Calculated properties

r2SCAN molecular dynamics gives the recoil ejection of CH3 from the surface of α-cristobalite SiO2(101) with 4.9 OCH3 per nm² (CH3 with 1 C-O bond to the surface given 6.186 eV of translational energy straight out along the normal, its C starting 1.02 Å under the highest atom, single run in a 1.63 nm² cell at 0 K) a maximum retarding force on the recoiling CH3 fragment of 4.14 eV/Å, a vertical displacement of CH3 at maximum force of 0.600 Å, a polar emission angle of CH3 on clearing the surface of 63 degrees, a lateral kinetic energy of CH3 as it clears the surface of 0.56 eV, an internal kinetic energy of CH3 at the moment of escape of 0.07 eV and an instantaneous kinetic energy of the substrate atoms as the CH3 breaks clear of 0.60 eV.